Calculated properties

With optB88-vdW//r²SCAN+rVV10, we obtain for the reaction MoCl5 → MoCl4* + Cl* at a full inhibitor layer of phenylphosphonic acid (bound by PhPO3H2 → PC6H6O3* + ½ H2; 2.0 per nm²) on clean (110) facet of W (1.48 nm² cell) (remark: not checked against measurements; from a constrained structure, not a true saddle) a transition-state energy relative to the separated reactants of 0.43 eV and an inhibitor-induced shift in transition-state energy (inhibited minus uninhibited surface, each at its best site) of 6.43 eV.